crystal	space group	system	method	remark	energy of substitution [eV]
orthorhombic Hf₃AlN	No. 63	substitutional chlorine on the nitrogen site, site fraction 1/6	rSCAN	doubtful: it includes the strain energy of another functional's geometry	3.5